Crystal & System & Method & Remark & Result \\
\hline
N diffusion toward the bulk at the Al-terminated NiAl(100) surface & 7 N adatoms per cell (10.6 per nm²), the least tightly bound one going from its lowest-energy adsorbed state to its lowest-energy absorbed state up to 2.15 Å deep, the rest staying on the surface & r2SCAN+rVV10 + harmonic transition-state theory on rescaled rev-vdW-DF2 geometries and vibrations & not checked against measurements & log10 of the rate constant in s⁻¹ (200 °C) -46.9; log10 of the rate constant in s⁻¹ (300 °C) -36.4; log10 of the rate constant in s⁻¹ (400 °C) -29.1 \\
amorphous SiBCN with 8% H (modelled as Si28B24N54C8H10) & reaction B-N + HBr → B-Br + H-N of one molecule with one B-N bond, at one 1.47 Å bond picked for a low product, with the attacked B bonded to 3 N, and the leaving N to 3 B at angles of 96° and 118° to the bond & transition-state theory on r2SCAN+rVV10 & not checked against measurements; the glass is a bond-switching model; this glass's gap and easiest reactions may be those of defects; the attacked bond doesn't fully break; no tunnelling or back reaction & log10 of the rate constant in s⁻¹ (once the molecule is beside the bond, 400 °C) 0.7; log10 of the rate per bond in s⁻¹ (in equilibrium with the gas at 1 bar, 400 °C) -3.8; log10 of the rate constant in s⁻¹ (once the molecule is beside the bond, 900 °C) 5.7; log10 of the rate per bond in s⁻¹ (in equilibrium with the gas at 1 bar, 900 °C) 0.3 \\
B diffusion toward the bulk at the Si-terminated ZrSi$_2$(021) surface & lattice parameters c < a < b, B coverage 1.6 nm⁻², from the lowest-energy surface site to the lowest-energy site no deeper than 2.58 Å & RPBE + harmonic transition-state theory on rescaled rev-vdW-DF2 geometries and vibrations & not checked against measurements; the saddle leads to a state with a displaced host atom & log10 of the rate constant in s⁻¹ (200 °C) -0.3; log10 of the rate constant in s⁻¹ (300 °C) 2.1; log10 of the rate constant in s⁻¹ (400 °C) 3.7 \\
oxygen in-diffusion at Ru(0001) & adsorbed oxygen at 10.5 atoms per nm² (6 per cell), only the most loosely bound atom below the surface, moving from its most favorable site at most 2.15 Å deep to the most favorable one between 2.15 and 4.3 Å deep & RPBE + harmonic transition-state theory on rescaled rev-vdW-DF2 geometries and vibrations & not checked against measurements & log10 of the rate constant in s⁻¹ (200 °C) -8.1; log10 of the rate constant in s⁻¹ (300 °C) -4.4; log10 of the rate constant in s⁻¹ (400 °C) -1.8 \\
outward diffusion of B at the Al/Co-terminated CoAl(110) surface & 1.5 B atoms/nm², from its most stable site up to 2.15 Å deep to that on the surface & r2SCAN+rVV10 + harmonic transition-state theory on rescaled rev-vdW-DF2 geometries and vibrations & not checked against measurements; the slab may have a lower magnetic state; run without spin, though it may be magnetic; a host atom moved far off its site & log10 of the rate constant in s⁻¹ (200 °C) -0.3; log10 of the rate constant in s⁻¹ (300 °C) 2.0; log10 of the rate constant in s⁻¹ (400 °C) 3.6 \\
outward diffusion of C at the Al-terminated θ-CuAl2(001) surface & 1.4 C atoms/nm², from its most stable site 2.15 to 5 Å deep to that up to 2.15 Å deep & rev-vdW-DF2 + harmonic transition-state theory & not checked against measurements & log10 of the rate constant in s⁻¹ (200 °C) 7.2; log10 of the rate constant in s⁻¹ (300 °C) 8.2; log10 of the rate constant in s⁻¹ (400 °C) 9.0 \\
amorphous hydrogenated silicon carbide (a-SiC:H) containing 42 at.% hydrogen (Si$_{40}$C$_{44}$H$_{60}$ model) & reaction Si-CH3 + H2S → Si-SH + CH4 of one molecule with one Si-CH3 bond, for one 1.85 Å bond chosen for a low-energy transition state, attacked Si bonded to 4 C, leaving C bonded to 3 H and 1 Si at 105°, 111° and 116° to that bond & transition-state theory on r2SCAN+rVV10 & not checked against measurements; the glass is a bond-switching model; may be several orders of magnitude too high; no tunnelling or back reaction & log10 of the rate constant in s⁻¹ (once the molecule is beside the bond, 25 °C) -17.6; log10 of the rate per bond in s⁻¹ (in equilibrium with the gas at 1 bar, 25 °C) -28.3 \\
Cl in-diffusion at Si/Ti-terminated Ti$_5$Si$_3$(0001) & 2.1 Cl atoms per nm², from the lowest-energy adsorption site to the lowest-energy subsurface site at depth ≤ 2.15 Å & r2SCAN+rVV10 + harmonic transition-state theory on rescaled rev-vdW-DF2 geometries and vibrations & not checked against measurements; the slab may have a lower magnetic state & log10 of the rate constant in s⁻¹ (200 °C) -33.0; log10 of the rate constant in s⁻¹ (300 °C) -25.2; log10 of the rate constant in s⁻¹ (400 °C) -19.6 \\
oxygen outdiffusion at the copper (111) surface & O coverage 5.9 atoms/nm² (3 per cell), most weakly bound atom moving from its most stable subsurface site (depth ≤ 2.15 Å) to its most stable surface site, the rest staying adsorbed & RPBE + harmonic transition-state theory on rescaled rev-vdW-DF2 geometries and vibrations & not checked against measurements; a host atom moved far off its site; rough, as the saddle is mainly a motion of other atoms; the saddle leads to a state with another adatom moved & log10 of the rate constant in s⁻¹ (200 °C) 9.3; log10 of the rate constant in s⁻¹ (300 °C) 9.9; log10 of the rate constant in s⁻¹ (400 °C) 10.4 \\
sp²-hybridized amorphous BN & reaction B-N + H2S → B-SH + H-N of one molecule with one B-N bond, one bond chosen as representative, 1.51 Å long, coordination 3 N at the attacked B and 3 B at the leaving N, angles to the bond at that N 102° and 125° & transition-state theory on r2SCAN+rVV10 & not checked against measurements; the glass is a bond-switching model; may be several orders of magnitude too high; the highest of 3 saddles; rough, as the saddle's unstable mode wasn't resolved; a higher saddle may lie on the way; no tunnelling or back reaction & log10 of the rate constant in s⁻¹ (once the molecule is beside the bond, 25 °C) -39.6; log10 of the rate per bond in s⁻¹ (in equilibrium with the gas at 1 bar, 25 °C) -46.5 \\
S in-diffusion at the ferromagnetic Co(0001) surface & 2.1 S atoms/nm², from the most stable surface site to the most stable site 2.15–4.3 Å below the surface & BEEF-vdW + harmonic transition-state theory on rescaled rev-vdW-DF2 geometries and vibrations & not checked against measurements; the saddle leads to a state with a displaced host atom & log10 of the rate constant in s⁻¹ (200 °C) -35.7; log10 of the rate constant in s⁻¹ (300 °C) -27.2; log10 of the rate constant in s⁻¹ (400 °C) -21.3 \\
hydrogen in-diffusion at Mo(110) & adsorbed hydrogen at 10.7 atoms/nm² (6 per cell), the least strongly bound atom entering from its preferred surface site to the preferred site 0–2.15 Å deep, co-adsorbates left on the surface, classical over-barrier hopping without tunneling & RPBE + harmonic transition-state theory on rescaled rev-vdW-DF2 geometries and vibrations & not checked against measurements; rough, as the saddle is mainly a motion of other atoms; the saddle leads to a state with another adatom moved & log10 of the rate constant in s⁻¹ (200 °C) 1.1; log10 of the rate constant in s⁻¹ (300 °C) 3.2; log10 of the rate constant in s⁻¹ (400 °C) 4.7 \\
amorphous phase of TiSi$_2$O$_6$ & reaction Si-O + NH3 → Si-NH2 + H-O of one molecule with one Si-O bond, at a typical Si–O–Si linkage of 134°, breaking bond 1.61 Å, target Si bonded to 4 O, leaving O to 2 Si & transition-state theory on r2SCAN+rVV10 & not checked against measurements; a learned potential made the glass; other bonds change too; may be several orders of magnitude too high; the search is unsure in glasses with a metal; includes the molecule's move from another atom, where it may react more easily; the attacked bond doesn't fully break; no tunnelling or back reaction & log10 of the rate constant in s⁻¹ (once the molecule is beside the bond, 25 °C) -32.6 \\
outward diffusion of B at the Si-terminated NbSi2(10-12) surface & 1.0 B atoms/nm², from its most stable site 2.15 to 4.3 Å deep to that up to 2.15 Å deep & BEEF-vdW + harmonic transition-state theory on rescaled rev-vdW-DF2 geometries and vibrations & not checked against measurements; the saddle leads to a state with a displaced host atom & log10 of the rate constant in s⁻¹ (200 °C) -1.0; log10 of the rate constant in s⁻¹ (300 °C) 1.5; log10 of the rate constant in s⁻¹ (400 °C) 3.3 \\
outward diffusion of H at the Co/Si-terminated CoSi2(110) surface & the most weakly bound atom of an adsorbed layer of 9.9 H atoms/nm² (8 per cell), with the others left on the surface, from its most stable site 2.15 to 4.3 Å deep to that up to 2.15 Å deep, no tunneling & RPBE + harmonic transition-state theory on rescaled rev-vdW-DF2 geometries and vibrations & not checked against measurements & log10 of the rate constant in s⁻¹ (200 °C) 11.2; log10 of the rate constant in s⁻¹ (300 °C) 11.5; log10 of the rate constant in s⁻¹ (400 °C) 11.8 \\
fluorine in-diffusion at Ir(111) & the most weakly bound atom of an adsorbed layer of 5.2 F atoms/nm² (3 per cell), with the others left on the surface, from its most stable site on the surface to that 2.15 to 4.3 Å deep & RPBE + harmonic transition-state theory on rescaled rev-vdW-DF2 geometries and vibrations & not checked against measurements; metastable, as a structure with another adatom moved lies lower; rough, as the saddle is mainly a motion of other atoms; the saddle leads to a state with a displaced host atom; the saddle leads to a state with another adatom moved & log10 of the rate constant in s⁻¹ (200 °C) -58.3; log10 of the rate constant in s⁻¹ (300 °C) -46.0; log10 of the rate constant in s⁻¹ (400 °C) -37.4 \\